Computed values

compound & symmetry & functional & result \\
\hline
Ba$_2$WO$_3$F$_4$ & Cc, No. 9 & DFT-r2SCAN & largest shear thickness coupling k2 4.2 %; largest clamped film e31f 0.55 C/m²; largest harvesting figure 1.7 GPa \\
La$_3$YV$_4$O$_{16}$ & C222, No. 21 & DFT-r2SCAN & largest shear thickness coupling k2 0.0 %; largest clamped film e31f 0.06 C/m²; largest harvesting figure 0.04 GPa \\
Na$_3$SbO$_3$ & I$\bar{4}$3m, No. 217 & DFT-r2SCAN & largest shear thickness coupling k2 0.1 %; largest clamped film e31f 0.04 C/m²; largest harvesting figure 0.03 GPa \\
BaZrGe2O7 & C2 & DFT-r2SCAN & largest shear thickness coupling k2 4.6 %; largest clamped film e31f 0.81 C/m²; largest harvesting figure 4.3 GPa \\
Ba2Sc2O5 & Ima2 & DFT-r2SCAN & largest shear thickness coupling k2 1.6 %; largest clamped film e31f 0.70 C/m²; largest harvesting figure 2.7 GPa \\
MnGaTaO$_6$ & P4$_2$nm, No. 102 & r²SCAN+U and HSE06 & largest shear thickness coupling k2 0.6 %; largest clamped film e31f 0.49 C/m²; largest harvesting figure 1.1 GPa \\
GaCrMoO6 & P42nm & r²SCAN+U and HSE06 & largest shear thickness coupling k2 1.0 %; largest clamped film e31f 0.59 C/m²; largest harvesting figure 1.5 GPa \\
SrCaZnAsP & Cmc2$_1$, No. 36 & DFT-r2SCAN & largest shear thickness coupling k2 15.8 %; largest clamped film e31f 1.28 C/m²; largest harvesting figure 9.6 GPa \\
ZnO & P3m1, No. 156 & DFT-r2SCAN & largest shear thickness coupling k2 12.7 %; largest clamped film e31f 1.07 C/m²; largest harvesting figure 12.8 GPa \\
ordered SnSe$_{0.5}$S$_{1.5}$ & Cm, No. 8 & r²SCAN+rVV10 and r²SCAN & largest shear thickness coupling k2 0.1 %; largest clamped film e31f 0.09 C/m²; largest harvesting figure 0.06 GPa \\
GaSe & P-6m2 & r²SCAN+rVV10 and r²SCAN & largest shear thickness coupling k2 0.6 %; largest clamped film e31f 0.19 C/m²; largest harvesting figure 0.4 GPa \\
Gd$_2$Ge$_2$O$_7$ & P1, No. 1 & r²SCAN and HSE06 & largest shear thickness coupling k2 11.1 %; largest clamped film e31f 1.39 C/m² \\